Computed values

According to HSE, MoPt$_2$Ag (P4/mmm, No. 123) (remark: doubtful: it includes the strain energy of another functional's geometry) has a ΔH$_f$ of -0.24 eV per atom.
According to r²SCAN, Hf6Nb6Sn3Si (R-3) has a ΔH$_f$ of -0.27 eV per atom.
According to mBEEF, CdHg$_3$Se$_3$S (R3m, No. 160) has a ΔH$_f$ of -0.32 eV per atom.
At the HSE level, Sr2IrAuIn4 (Amm2) (remark: doubtful: it includes the strain energy of another functional's geometry) shows a ΔH$_f$ of -0.53 eV per atom.
According to PET-OMat-S (machine-learned potential), MnCo$_4$Ge$_6$ (I$\bar{4}$2m, No. 121) has a ΔH$_f$ of -0.14 eV per atom.
According to BLYP, Nb$_3$Ru$_4$Ga (R$\bar{3}$m, No. 166) has a ΔH$_f$ of -0.31 eV per atom.
At the LDA level, In$_3$GaAs$_4$ (Amm2, No. 38) shows a ΔH$_f$ of -0.15 eV per atom.
According to r2SCAN+D3(BJ), a nanosheet of Al$_2$Si$_2$P$_3$Br$_3$ (P31m, No. 157) (1-layer) has a ΔH$_f$ of -0.46 eV per atom.
At the LAK level, YLuH$_2$O$_2$S$_2$ (Pm, No. 6) (remark: doubtful: it includes the strain energy of another functional's geometry) shows a ΔH$_f$ of -2.29 eV per atom.
At the r2SCAN+D3(BJ) level, a nanosheet of Ti$_2$Pt$_3$S$_5$Se$_5$ (Cm, No. 8) (1-layer) shows a ΔH$_f$ of -0.76 eV per atom.
At the LDA level, orthorhombic Sb2Se3 (Pnma) (remark: doubtful: it includes the strain energy of another functional's geometry) shows a ΔH$_f$ of -0.25 eV per atom. When it is measured, the formation enthalpy is -30.5 kcal/mol (298 K, high-temperature calorimetry).
At the SevenNet-0 (machine-learned potential) level, CaAuZn$_3$ (Cmcm, No. 63) shows a ΔH$_f$ of -0.42 eV per atom.